L1₂-ordered Pt3Ag | RPBE (remark: not checked against measurements) | ballistic conductance per unit area across the (001) plane: 1.05 ×10¹⁵ S/m² | ballistic conductance per unit area across the (110) plane: 1.05 ×10¹⁵ S/m² | ballistic conductance per unit area across the (111) plane: 1.02 ×10¹⁵ S/m² | ballistic conductance per area, mean over all planes: 1.06 ×10¹⁵ S/m²
orthorhombic V2B3 (No. 63) | r²SCAN (remark: not checked against measurements) | ballistic conductance per unit area across the (001) plane: 0.859 ×10¹⁵ S/m² | ballistic conductance per unit area across the (100) plane: 0.749 ×10¹⁵ S/m² | ballistic conductance per unit area across the (010) plane: 0.612 ×10¹⁵ S/m² | ballistic conductance per unit area across the (110) plane: 0.746 ×10¹⁵ S/m² | ballistic conductance per unit area across the (101) plane: 0.768 ×10¹⁵ S/m² | ballistic conductance per unit area across the (011) plane: 0.855 ×10¹⁵ S/m²
Lu2Ir3Si5 (Ibam), r2SCAN structure, axes c < a < b | r2SCAN + SOC | ballistic conductance per unit area across the (111) plane: 0.209 ×10¹⁵ S/m²
orthorhombic NbRuP (No. 62), r2SCAN structure, axes b < a < c | PBEsol | ballistic conductance per unit area across the (001) plane: 0.142 ×10¹⁵ S/m² | ballistic conductance per unit area across the (100) plane: 0.199 ×10¹⁵ S/m² | ballistic conductance per unit area across the (010) plane: 0.220 ×10¹⁵ S/m² | ballistic conductance per unit area across the (110) plane: 0.223 ×10¹⁵ S/m² | ballistic conductance per unit area across the (101) plane: 0.178 ×10¹⁵ S/m² | ballistic conductance per unit area across the (011) plane: 0.211 ×10¹⁵ S/m²
tetragonal Sc3MgRu2 (No. 123) | RPBE (remark: not checked against measurements) | ballistic conductance per unit area across the (001) plane: 0.576 ×10¹⁵ S/m² | ballistic conductance per unit area across the (100) plane: 0.510 ×10¹⁵ S/m² | ballistic conductance per unit area across the (110) plane: 0.584 ×10¹⁵ S/m² | ballistic conductance per unit area across the (101) plane: 0.562 ×10¹⁵ S/m² | ballistic conductance per unit area across the (111) plane: 0.600 ×10¹⁵ S/m² | ballistic conductance per area, mean over all planes: 0.607 ×10¹⁵ S/m²
alpha-ZrSb2, r2SCAN structure, axes c < a < b | r²SCAN | ballistic conductance per unit area across the (111) plane: 0.0898 ×10¹⁵ S/m²
tetragonal Hf2Ni2Sn (No. 136), r2SCAN structure | HSE06 | ballistic conductance per unit area across the (001) plane: 0.278 ×10¹⁵ S/m² | ballistic conductance per unit area across the (100) plane: 0.210 ×10¹⁵ S/m² | ballistic conductance per unit area across the (110) plane: 0.201 ×10¹⁵ S/m² | ballistic conductance per unit area across the (101) plane: 0.256 ×10¹⁵ S/m² | ballistic conductance per unit area across the (111) plane: 0.244 ×10¹⁵ S/m²
CsCl-type LaAg (Pm-3m), r2SCAN structure | r²SCAN (remark: the lattice has imaginary phonons at 295 K in one or more functionals) | ballistic conductance per unit area across the (001) plane: 0.576 ×10¹⁵ S/m² | ballistic conductance per unit area across the (110) plane: 0.620 ×10¹⁵ S/m² | ballistic conductance per unit area across the (111) plane: 0.647 ×10¹⁵ S/m²